At the r2SCAN level, LiAgSe (C2/m) shows a volume of 20 Å³/atom. According to r²SCAN+rVV10, LaCuGa2 (Cmcm) (no spin) has a density of 7.34 g/cm³, a cohesive energy of 4.12 eV/atom and a states at Fermi level of 0.292 per eV per atom. At the r²SCAN+rVV10 level, Rb3Ni6S8 (Amm2) shows a volume of 23 Å³/atom. At the PBEsol level, Tl2HgO2 (P-3m1) shows a theoretical band gap of 1.4 eV. According to r²SCAN+rVV10, KOsO2F2 (P4/mbm) has a volume of 14 Å³/atom. According to HSEsol, KAgSe (P4/nmm) has a theoretical least direct gap of 1.30 eV and a density of 4.96 g/cm³. Experimentally, KAgSe (P4/nmm) has a density of 4.84 g/cm³ (PbFCl type, X-ray density, X-ray diffraction). At the r²SCAN+U level, LiNi2O4 (Imma) shows a volume of 9 Å³/atom. At the r²SCAN+U level, KNa2CrF6 (P4mm) shows a largest atomic moment of 2.34 μB, a magnetisation of 0.00 T and a lead of parallel spins over the best other order of -15 meV per magnetic atom. According to r2SCAN, BiCuO3 (R3c) has a density of 9.09 g/cm³, an energy above competing phases of 64 meV/atom and a cohesive energy of 3.86 eV/atom. According to PBE, strontium indate (Fd-3m) has a density of 5.78 g/cm³ and a cohesive energy of 4.59 eV/atom. According to HSE06, Pb2ZnF6 (P-3m1) has a net moment of 0.0 μB/atom. At the r²SCAN+U level, Cr2V2O7 (P-1) shows a density of 4.81 g/cm³. At the HSEsol level, RbNaPbTe2 (I-4m2) shows a volume of 39 Å³/atom. At the r2SCAN level, NaIrP (P4/nmm) shows an energy of formation of -0.6 eV/atom. At the r²SCAN+rVV10 level, Cs3AgZn2As3 (P-62m) shows a net moment of 0.0 μB/atom. At the PBE level, CsRbAu2 (Pmmn) shows a theoretical least direct gap of 2.25 eV. At the PBE level, zinc sulphate (C2221) shows a density of 2.90 g/cm³, an energy above competing phases of 5 meV/atom and a cohesive energy of 4.18 eV/atom. Experiment gives ZnSO4 (Pnma) a density of 3.8 g/cm³ and a cohesive energy of 2389 kJ/mol (enthalpy of atomisation at 298.15 K). At the HSE06 level, bismuth metasilicate (Aem2) shows a theoretical least direct gap of 3.70 eV. According to HSE06, chalcopyrite lithium gallium telluride has a volume of 30 Å³/atom. At the r²SCAN+rVV10 level, K2FeSiO4 (I-4) shows an energy of formation of -2.2 eV/atom. According to PBE, Li2SiS3 (Cmc21) has a volume of 20 Å³/atom. At the LAK level, Li4MgP2 (Pmm2) shows a net moment of 0.0 μB/atom. According to r2SCAN, ZrTi4N5 (C2/m) has a bulk modulus of 277 GPa. According to r2SCAN, Na5LiSb2 (P-4m2) has an energy of formation of -0.6 eV/atom.